First-principles data

At the r²SCAN ΔSCF on r²SCAN+rVV10 geometries level, a C atom (in C3H6O2; bonded to 2 O and C, and to Si of the surface) of reacted EtCOOH (inserted into a surface Si-Si bond) on hydrogen-passivated Si(100)-2×1 surface with a single H on every dimer atom (coverage 0.85 per nm²) (remark: not checked against measurements; other products may be lower) shows a core-level C 1s binding-energy shift (relative to C bonded to 2 O and C in gaseous EtCOOH) of -3.14 eV, an initial-state part of the C 1s shift (relative to C bonded to 2 O and C in gaseous EtCOOH) of -0.19 eV and a final-state (screening) part of the C 1s shift (relative to C bonded to 2 O and C in gaseous EtCOOH) of -2.95 eV. At the r²SCAN ΔSCF on r²SCAN+rVV10 geometries level, a C atom (bonded to 3 H and C; 2.3 Å above the adsorbate-free surface's top heavy atom) of intact adsorbed GaEt3 on SiO2(101) (α-cristobalite, single SiOH: 4.9 nm⁻²) (coverage 0.61 per nm²) (remark: not checked against measurements) shows a core-level C 1s binding-energy shift (relative to C bonded to 3 H and C in gaseous GaEt3) of -0.32 eV, an initial-state part of the C 1s shift (relative to C bonded to 3 H and C in gaseous GaEt3) of 0.36 eV and a final-state (screening) part of the C 1s shift (relative to C bonded to 3 H and C in gaseous GaEt3) of -0.68 eV. According to r²SCAN ΔSCF on r²SCAN+rVV10 geometries, a C atom (in C2H4; bonded to 2 H and C, and to 2 Ru of the surface; one of 2 alike) of the adsorbed product of the step Et* → CH2=CH2* + H* (earlier: Et is adsorbed alone) on bare Ru(0001) slab (coverage 0.99 per nm²) (remark: not checked against measurements; the product may have lower forms) has a core-level C 1s binding-energy shift (relative to C bonded to 3 H and C in gaseous C2H6, after adding the adsorbate-free surface's work function) of -1.37 eV, an initial-state part of the C 1s shift (relative to C bonded to 3 H and C in gaseous C2H6, after adding the adsorbate-free surface's work function) of 2.59 eV and a final-state (screening) part of the C 1s shift (relative to C bonded to 3 H and C in gaseous C2H6, after adding the adsorbate-free surface's work function) of -3.96 eV. At the RPBE ΔSCF on r²SCAN+rVV10 geometries level, a C atom (bonded to 3 H and C) of intact adsorbed RuCpEt(CO)2 on half-monolayer (2×1) phase of O in triply coordinated sites on Mo(110) (coverage 0.89 per nm²) (remark: not checked against measurements) shows a core-level C 1s binding-energy shift (relative to C bonded to 3 H and C in gaseous RuCpEt(CO)2, after adding the adsorbate-free surface's work function) of -0.81 eV.